Simulation summary

Within PET-OMat-S (machine-learned potential), Ga3AlN4 in P-43m (+2% biaxial strain in the (001) plane) is found to have a volume of 11.7 A^3/atom. Within DFT (r2SCAN), Ir6GeSi2 in P-6, No. 174 is found to have a formation enthalpy of -0.24 eV per atom. Within DFT (PBEsol), AlInGa2O6 in P-3m1 (+0.5% biaxial strain in the (0001) plane) is found to have a strain perpendicular to the (0001) plane of -0.409 %. tetragonal bismuthyl chloride in P4/nmm, No. 129 (uniaxial [110] strain of +4.5%) was studied in MACE-MPA-0+D3(BJ) (machine-learned potential) (remark: without LO-TO splitting), where its top zone-centre optical mode equals 449 cm^-1.